{"compound": "TaTiWMo5", "space_group": "I4mm, tetragonal", "method": "optPBE-vdW", "near-Fermi-level density of states (DOS, window half-width ≈ 0.2 eV) [states/eV per atom]": 0.566}
{"compound": "LaPt2Pb2", "space_group": "P4/nmm, tetragonal", "method": "r2SCAN", "near-Fermi-level density of states (DOS, window half-width ≈ 0.2 eV) [states/eV per atom]": 0.560}
{"compound": "Tl2AsBi", "space_group": "I-42d, tetragonal", "method": "PBEsol", "near-Fermi-level density of states (DOS, window half-width ≈ 0.2 eV) [states/eV per atom]": 0.174}
{"compound": "PdZnO2", "space_group": "R-3m, rhombohedral", "method": "PBEsol", "near-Fermi-level density of states (DOS, window half-width ≈ 0.2 eV) [states/eV per atom]": 0.671, "average electron speed at the Fermi level [10⁵ m/s]": 3.789}
{"compound": "PdNi5B2", "space_group": "Immm", "method": "HISS", "near-Fermi-level density of states (DOS, window half-width ≈ 0.2 eV) [states/eV per atom]": 0.276}
{"compound": "Ba2Mg6In", "space_group": "P-3m1, trigonal", "method": "WC", "near-Fermi-level density of states (DOS, window half-width ≈ 0.2 eV) [states/eV per atom]": 0.620}
{"compound": "ZrIrNiSn", "space_group": "R3m, rhombohedral", "system": "+2.4% strain applied along the [11-20] axis", "method": "vdW-DF-cx", "near-Fermi-level density of states (DOS, window half-width ≈ 0.2 eV) [states/eV per atom]": 0.793, "average electron speed at the Fermi level [10⁵ m/s]": 2.932}
{"compound": "Ta5Nb", "space_group": "P-3m1, trigonal", "method": "r²SCAN+rVV10", "remark": "doubtful", "near-Fermi-level density of states (DOS, window half-width ≈ 0.2 eV) [states/eV per atom]": 1.209}
{"compound": "Ti5C2N3", "space_group": "Immm", "method": "v2-sregTM", "near-Fermi-level density of states (DOS, window half-width ≈ 0.2 eV) [states/eV per atom]": 0.355}
{"compound": "Cu4Si", "space_group": "I4/m", "system": "-1% uniaxial strain along [110]", "method": "LDA", "near-Fermi-level density of states (DOS, window half-width ≈ 0.2 eV) [states/eV per atom]": 0.257}
{"compound": "HfTaSnSe6", "space_group": "Cm, monoclinic", "system": "under an applied pressure of 4.5 GPa", "method": "MS2", "near-Fermi-level density of states (DOS, window half-width ≈ 0.2 eV) [states/eV per atom]": 0.226}
{"compound": "YIr3Si2", "space_group": "P6/mmm", "method": "r2SCAN", "near-Fermi-level density of states (DOS, window half-width ≈ 0.2 eV) [states/eV per atom]": 0.292}
{"compound": "Sc2AsSb", "space_group": "R-3m", "system": "+1.5% biaxial strain in the (10-10) plane, other dimensions held", "method": "SCAN", "near-Fermi-level density of states (DOS, window half-width ≈ 0.2 eV) [states/eV per atom]": 0.162, "average electron speed at the Fermi level [10⁵ m/s]": 6.423}
{"compound": "PdCu2Sn4", "space_group": "C2/m", "method": "HSE06", "near-Fermi-level density of states (DOS, window half-width ≈ 0.2 eV) [states/eV per atom]": 0.287}
{"compound": "PdAu3Sn6", "space_group": "P3m1, trigonal", "system": "(0001) biaxial strain, ε_∥ = -2.4%, ε_⊥ = 0", "method": "r²SCAN+rVV10", "remark": "doubtful: the average over energy may be far from the value at the Fermi level itself, and can even change the other way", "near-Fermi-level density of states (DOS, window half-width ≈ 0.2 eV) [states/eV per atom]": 0.380}
{"compound": "CoNi2", "space_group": "C2/m, monoclinic", "system": "-3% strain applied along the [010] axis", "method": "r2SCAN", "near-Fermi-level density of states (DOS, window half-width ≈ 0.2 eV) [states/eV per atom]": 0.846, "spin polarization near the Fermi level [%]": -68.75, "largest local spin magnetic moment μ_spin [μB]": 1.897}
{"compound": "CaCu4In", "space_group": "F-43m, cubic", "method": "PBEsol", "near-Fermi-level density of states (DOS, window half-width ≈ 0.2 eV) [states/eV per atom]": 0.454}
{"compound": "AlRuO3", "space_group": "Pm-3m, cubic", "method": "r2SCAN", "remark": "doubtful", "near-Fermi-level density of states (DOS, window half-width ≈ 0.2 eV) [states/eV per atom]": 0.740}
{"compound": "Cr2NbWN4", "space_group": "P3m1, trigonal", "method": "AM05", "near-Fermi-level density of states (DOS, window half-width ≈ 0.2 eV) [states/eV per atom]": 0.411}
{"compound": "PdCu4Ag", "space_group": "F-43m, cubic", "method": "LDA (VWN)", "near-Fermi-level density of states (DOS, window half-width ≈ 0.2 eV) [states/eV per atom]": 0.409}
{"compound": "Ni3Cu3Ga2", "space_group": "Pmmm, orthorhombic", "method": "HSE06", "near-Fermi-level density of states (DOS, window half-width ≈ 0.2 eV) [states/eV per atom]": 0.186, "Hill shear modulus [GPa]": 70.11, "isotropic Young's modulus in the Voigt–Reuss–Hill (VRH) scheme [GPa]": 183.4, "Poisson's ratio ν_H in the Hill approximation": 0.308, "speed of sound (longitudinal, polycrystalline) [km/s]": 5.310, "isotropic aggregate V_S [km/s]": 2.797}
{"compound": "ZrTi5AlP2", "space_group": "Amm2, orthorhombic", "method": "PBEsol", "near-Fermi-level density of states (DOS, window half-width ≈ 0.2 eV) [states/eV per atom]": 0.494}
{"compound": "HfTiMoPd", "space_group": "P4mm, tetragonal", "method": "LDA+SOC", "near-Fermi-level density of states (DOS, window half-width ≈ 0.2 eV) [states/eV per atom]": 0.681, "average electron speed at the Fermi level [10⁵ m/s]": 3.487}
{"compound": "MoPt2", "space_group": "P6/mmm, hexagonal", "method": "PBEsol", "near-Fermi-level density of states (DOS, window half-width ≈ 0.2 eV) [states/eV per atom]": 0.721, "average electron speed at the Fermi level [10⁵ m/s]": 5.281}